1. GeSi4C5 (space group P3m1): PBEsol hole eff. mass (directional harmonic avg.) 0.561 m_0
2. Au$_{2}$AgSn$_{3}$ (space group R$\bar{3}$c): PBEsol calculated density 10.55 g/cm3, ⟨d$_{NN}$⟩ 2.801 angstrom, unit cell dimension a 7.498 angstrom, cell length c 16.65 angstrom, ⟨d$_{NN}$⟩ (Ag site, 8-fold coordination) 2.837 angstrom
3. La$_{2}$CuAl (space group P4/mmm), -1.5% uniaxial strain along [001], other dimensions held: LDA average DOS within approximately ±0.2 eV of the Fermi level 0.877 states/eV per atom, mean Fermi velocity ⟨v$_{F}$⟩ 3.216 10⁵ m/s
4. CoAl (space group R$\bar{3}$m), spins alternating (11-20) planes: LDA (remark: doubtful: it includes the strain energy of another functional's geometry) relative energy (reference: run with ferromagnetic initial moments) -9.32 meV per Co atom